First-principles data

compound, space group, case, method, remark, result, measured
GaIn3Se4, P3m1, "P substituting for Se (site 1 of 4), 1 of 16 replaced", PBE+D3(BJ), doubtful, net μ_spin per cell 0.203 μ_B; maximum site-projected spin moment 0.021 μ_B, -
SiO2, Pna21, "(010) surface, 7.1 Å film", PW91, -, valence band maximum below the vacuum level 8.09 eV, SiO2 (amorphous): ionisation energy = 9.4 eV
WNbCN, Pmm2, "Zr substituting for W, (010) biaxial strain ε∥ = -4.5% (ordered-cell indexing), 1 of 8 sublattice sites", PBEsol, -, mean density of states in a window of roughly ±0.4 eV centred on EF 0.199 states/eV per atom, -
ScKBr4, Cmmm, "(010)-oriented surface, t_film = 15.9 Å", HSE06, -, computed direct band gap 3.617 eV, -
GaInNAs, -, "thin film exposing the (11-20) face, around 7 Å in thickness, indices relative to the ordered structure's axes", LDA, -, valence band maximum below the vacuum level 4.76 eV, -
MoWO6, Pmn21, "2D sheet, 1-layer slab", r²SCAN+rVV10, -, ΔHf -2.14 eV atom⁻¹, -
SnSi5C6, P3m1, "neutral native C interstitial, vs. pure elements, 36 atoms/cell", PBEsol, doubtful: it includes the strain energy of another functional's geometry, E_f 5.18 eV, -
As2Te3, C2/m, "S substituting for Te (site 2 of 3), 1 of 18 replaced", PBE+D3(BJ), -, cell parameter a 14.16 angstrom; cell parameter along the b axis 3.997 angstrom; lattice constant c 9.644 angstrom; mean distance between the dopant and its 5 nearest neighbours 2.866 angstrom; per-atom volume change ΔV/V0 -0.999 %, -